Calculated properties

| Crystal | Space group | System | Method | Remark | Result |
|---|---|---|---|---|---|
| cyclo[CH(CH3)CH2CH2CH2CH2]_ads → cyclo[C(CH3)CH2CH2CH2CH2]_ads + H_ads at the Hf/N-terminated HfN(100) surface | - | - | optB88-vdW//rev-vdW-DF2 | the same calculation in rev-vdW-DF2 missed its lab check | energy barrier for the surface reaction from the adsorbed initial state 1.57 eV; TS energy vs. gas-phase reactant 0.86 eV |
| HfZrO4 | Pc | Cr on Hf's site, polar orthorhombic phase, Hf and Zr in alternate (001) planes, charge -1, spin 3/2, about C1 symmetry, nucleus: Cr with 6 O at 1.94 to 2.21 Å, part of the defect and with the most spin | HSE06 | transition-metal guests' couplings missed their lab check; the orbital term is left out, and may be large | isotropic component of the chromium-53 hyperfine tensor 31.3 MHz; chromium-53 anisotropic hyperfine coupling T (A∥ = a_iso + 2T) 1.61 MHz |
| polar orthorhombic (Pca2_1) Hf0.5Zr0.5O2, La on 6.25% of cation sites, Y on 6.25% of cation sites, compensating O vacancies on 3.12% of O sites | - | σ = 0, Hf14Zr14La2Y2O62 SQS (one configuration), monodomain, direction 1 = longest axis, direction 3 = +P defined from the fluorite structure | r2SCAN+rVV10 | not checked against measurements | C11 333 GPa; C22 366 GPa; C33 370 GPa; C23 133 GPa; C13 120 GPa; C12 140 GPa |
| wurtzite ZnO | P63mc | Ru on Zn's site, net spin 4 μB at charge +2 and 5 μB at charge +1, in a metastable form at charge +2 | DD-r2SCAN | - | mass-weighted lattice relaxation ΔQ between the +2 and +1 charge states 7.36 amu^½ Å; largest atom displacement on changing charge state, +2/+1 0.91 Å |
| niobium disilicide (NbSi2) | P6_222 | solute Ga atoms, element-rich limits at μ_i = μ_i(pure element) or where a vacancy formation energy reaches zero, other compounds neglected | PBEsol on r2SCAN geometries | not checked against measurements | Nb-rich equilibrium activation enthalpy of interstitial diffusion, with its most stable site as the zero of energy 4.60 eV; Si-rich equilibrium activation enthalpy of interstitial diffusion, with its most stable site as the zero of energy 3.61 eV |
| amorphous In-Ga-O with In:Ga = 2:1 | - | In atom (bonded to 6 O; 3.37 Å from the defect) at an O vacancy (charge 0; the missing O was bonded to 2 In and 1 Ga; nearest metals Ga at 1.6 Å, In at 2.0 Å, In at 2.6 Å, In at 3.1 Å and In at 3.4 Å) | r2SCAN | such values missed their lab check, which had only other elements; a learned potential made the glass | ¹¹⁵In NMR quadrupolar coupling parameter C_Q -183 MHz; electric field gradient asymmetry parameter 0.80 |
| amorphous phase of In-Ga-Zn-O with 1:2:1 cation stoichiometry | - | O atom (bonded to 1 In and 2 Ga; 3.63 Å from the defect) at an O vacancy holding two H (charge 0; as two H on metals; the missing O was bonded to 1 In, 1 Ga and 1 Zn; nearest metals Zn at 1.8 Å, Ga at 2.1 Å, In at 2.6 Å, Ga at 3.1 Å and Ga at 3.2 Å) | r2SCAN | not checked against measurements; a learned potential made the glass; with the core hole its sign may differ | O 1s binding energy shift in the initial-state approximation, relative to the O mean in the pristine film 0.28 eV; initial-state oxygen 1s core-electron binding energy minus that of the same atom without the defect -0.01 eV |
| GaN/Si3N4 heterostructure formed on the polar surfaces of GaN | - | N atom (bonded to 3 Ga at 1.81 to 1.88 Å; 3.0 Å from the defect's centre; 1.0 Å into the GaN from the interface at the N face (000-1) of GaN) at an N vacancy (charge +1; 3.3 Å into the GaN from the interface at the N face (000-1) of GaN) in a stack | PBEsol ΔSCF on HSE06 geometries | atoms' shifts narrowly missed their lab check; one small model of the interface | E_B(N 1s) − ⟨E_B⟩(N 1s inside defect-free GaN) -0.15 eV; initial-state component of the N 1s binding-energy shift, referenced to the average peak position inside the pristine GaN -0.03 eV; final-state shift ΔE_fin(N 1s) relative to the defect-free GaN interior mean -0.12 eV |
| SiO2-covered 4H-SiC(11-20) | - | C atom (bonded to 4 Si at 1.88 Å; 3.1 Å from the defect's centre; 3.7 Å into the 4H-SiC from the interface) at a C vacancy (charge 0; 6.9 Å into the 4H-SiC from the interface) in a stack | HSE06 | one small model of the interface | C IAO charge (ground state) -1.05 e |
| θ-alumina | - | F_O–F_O pair, charge +1, spin 1/2, on the O site with 3 Al at a mean 1.83 Å and the O site with 3 Al at a mean 1.79 Å, about C1 symmetry, nucleus: O with 4 Al at 1.76 to 1.98 Å, 1.76 Å from the atom with the most spin | DD-PBE0 on HSE06 geometries | this charge is never the stable one | ¹⁷O isotropic hyperfine coupling constant -58.2 MHz; electron–nuclear dipolar coupling constant T for ¹⁷O (A∥ = A_iso + 2T) -6.63 MHz; ¹⁷O nuclear quadrupole coupling e²Qq/h -0.67 MHz; net unpaired spin inside the atomic Voronoi polyhedron 0.047 electrons |
| 2H-MoS2 (P63/mmc) with a substitutional I_S density of 7.7×10²⁰ cm⁻³ (2.08% of the S sublattice) | - | non-SOC calculation, bulk layered phase, ordered array of charge-neutral dopants, undoped lattice constants from r2SCAN+rVV10 | r2SCAN on r2SCAN+rVV10 geometries | not checked against measurements; its carriers are neither clearly free nor bound | I character of the CBM 2.4 %; E_c(minority spin) − E_c(majority spin) 0.029 eV |
| gaseous SnBrI | - | name: bromoiodotin | binary-encounter-Bethe (BEB) theory on G0W0 levels//ωB97X-D3(BJ) | not checked against measurements | total EI cross section (10 eV) 0.217 Å²; total EI cross section (12 eV) 1.87 Å²; total EI cross section (15 eV) 4.86 Å²; total EI cross section (20 eV) 8.70 Å²; total EI cross section (30 eV) 12.8 Å²; total EI cross section (50 eV) 14.8 Å² |
| Al(CH3)I2* → Al(CH3)I* + I* on θ-CuAl2(101) (Al/Cu-terminated) | - | - | r2SCAN+rVV10//rev-vdW-DF2 | the same calculation in rev-vdW-DF2 missed its lab check; the saddle has no imaginary mode on a rigid slab; the saddle is mainly another motion than the bond's breaking | energy barrier for the surface reaction from the adsorbed initial state 0.00 eV; TS energy vs. gas-phase reactant -1.87 eV |
| aqueous conversion of [Ba(C6H5O7)(H2O)5]⁻ (distorted dodecahedral, singlet, ligand bound by 1 alcohol OH and 2 carboxyl O, protonated at coordinated alcohol O) to [Ba(C6H5O7)(H2O)6]⁻ (capped square antiprismatic, singlet, ligand bound by 3 carboxyl O, protonated at alcohol O) | - | balanced by liquid water; ligand, in any protonation state: citrate | r2SCAN-D4/SMD//B3LYP-D4 with no outer waters | not checked against measurements | ΔG°(25 °C) 27.4 kJ mol⁻¹ |
| substitutional Cl at the O site in a-InGaZnO with In:Ga:Zn = 2:1:2 | - | O site, original bond lengths Zn–O 1.88 Å, Ga–O 2.07 Å, In–O 2.16 and 2.34 Å | HSE06 (relaxed in HSE06) | a learned potential made the glass; not checked against measurements; one site in one model; includes a lasting rearrangement of the glass | Fermi level, counted upwards from the conduction band minimum, at which the ion takes two electrons and parts into a neutral O vacancy and a distant ion (charge +1) 0.74 eV |
| bulk CoO | Fm-3m | etch reaction CoO(s) + 2 HCl(g) + 2 CO(g) → CoCl2(CO)2(g) + H2O(g) | HSE06-D3(BJ)//r2SCAN+rVV10 | only r2SCAN+rVV10 has a lab check's verdict; another spin state is close in energy | overall energy of reaction per atom etched -0.61 eV |